Computed values

compound  system  method  remark  vertical charge transition level above the Si0.5Ge0.5 VBM (charge -1 → -2) [eV]  relaxation energy after the vertical transition from charge -1 to -2 [eV]  vertical charge transition level above the Si0.5Ge0.5 VBM (charge -2 → -1) [eV]  relaxation energy after the vertical transition from charge -2 to -1 [eV]  mass-weighted displacement ΔQ between charge states -1 and -2 [amu^½ Å]
Si vacancy near the SiO2/relaxed Si0.5Ge0.5(001) interface  d_int = 3.3 Å in Si0.5Ge0.5 (interface #2), 1NN shell: 2 Ge, 2 Si  DFT-HSE06  one site in one model; a nearby site is lower; a lower state of another sort isn't counted; this method missed its lab check  1.03  0.22  0.61  0.20  3.0